## diffusion of the pair of substitutional Cl and a vacancy on Ti sites along the (011) twin boundary in C54 TiSi2, a shortest, c longest
DFT-PBEsol results
remark: not checked against measurements; the defect's lowest form includes an antisite, and might come apart
migration energy along [011̄]: 3.18 eV

## Ta₄N₃ in I4/mmm, palladium interstitial migration, vacancy-ordered B1 superstructure
RPBE on r2SCAN geometries results
remark: not checked against measurements
migration barrier within the (001) plane: 3.94 eV
upper bound on the migration barrier for three-dimensional diffusion: 4.26 eV
solution energy at the highest saddle point, relative to bulk Pd: 8.49 eV

## WC in P6̄m2, iridium interstitial migration
optB86b-vdW on r2SCAN geometries results
remark: not checked against measurements
migration barrier within the (001) plane: 0.69 eV
upper bound on the migration barrier for three-dimensional diffusion: 3.58 eV
solution energy at the highest saddle point, relative to bulk Ir: 12.25 eV

## ZrB₂ in P6/mmm, gold interstitial migration
optB86b-vdW on r2SCAN geometries results
remark: not checked against measurements; a lower path may be missing
migration barrier within the (001) plane: 4.74 eV
upper bound on the migration barrier for three-dimensional diffusion: 4.92 eV
migration barrier for purely interstitial diffusion, without occupying a host lattice site: 0.35 eV

## NiSi₂ in Fm3̄m, osmium interstitial migration
DFT (r2SCAN) results
remark: not checked against measurements
barrier to long-range 3D migration: 4.53 eV
solution energy at the highest saddle point, relative to bulk Os: 5.12 eV

## W in Pm3̄n, bismuth diffusion via vacancies, occupying the W lattice site, associated with a missing W atom
PBEsol on r2SCAN geometries results
remark: not checked against measurements
migration energy along [010]: 3.89 eV
upper bound on the migration barrier for three-dimensional diffusion: 3.94 eV
maximum saddle-point energy of the dopant-moving jumps, with the lowest dopant–vacancy pair as zero: 2.78 eV
binding energy of the solute–vacancy pair (positive values mean binding): 1.82 eV

## diffusion of the pair of substitutional Cu and a vacancy on Si sites along the (112)[1-10] symmetric tilt grain boundary in C11b MoSi2
DFT-PBEsol results
remark: not checked against measurements
migration energy along [11̄0]: 1.62 eV
migration energy along [111̄]: 2.18 eV
migration barrier along the easiest direction, referenced to bulk: 1.10 eV
migration barrier in the easiest direction minus the bulk's, plus the segregation energy: -1.11 eV

## Mo₃Si in Pm3̄n, zinc interstitial migration
RPBE on r2SCAN geometries results
remark: not checked against measurements
barrier to long-range 3D migration: 1.08 eV
solution energy at the highest saddle point, relative to bulk Zn: 6.84 eV

## RuSi in Pm-3m, Ir migration by the interstitial mechanism
optB86b-vdW on r2SCAN geometries results
remark: not checked against measurements
barrier to long-range 3D migration: 0.56 eV
solution energy at the highest saddle point, relative to bulk Ir: 7.67 eV
true interstitial energy above the ground-state configuration on a host lattice site: 0.00 eV
migration barrier for purely interstitial diffusion, without occupying a host lattice site: 0.60 eV

## ZrSi2 in Cmcm, Fe migration by the interstitial mechanism, axes c < a < b
optB86b-vdW on r2SCAN geometries results
remark: not checked against measurements
migration barrier within the (010) plane: 3.92 eV
upper bound on the migration barrier for three-dimensional diffusion: 5.08 eV
solution energy at the highest saddle point, relative to bulk Fe: 2.89 eV

## Al₃Ru₂ in I4/mmm, vanadium diffusion via vacancies, occupying the Al lattice site, associated with a missing Al atom
PBEsol on r2SCAN geometries results
remark: not checked against measurements; activation energies built on it missed their lab check
migration barrier within the (001) plane: 1.15 eV
upper bound on the migration barrier for three-dimensional diffusion: 3.69 eV
maximum saddle-point energy of the dopant-moving jumps, with the lowest dopant–vacancy pair as zero: 1.15 eV

## NbC in Fm3̄m, rhenium diffusion via vacancies, occupying the Nb lattice site, associated with a missing Nb atom
PBEsol on r2SCAN geometries results
remark: not checked against measurements; the ideal crystal is unstable in this method; activation energies built on it missed their lab check
barrier to long-range 3D migration: 4.77 eV
maximum saddle-point energy of the dopant-moving jumps, with the lowest dopant–vacancy pair as zero: 4.00 eV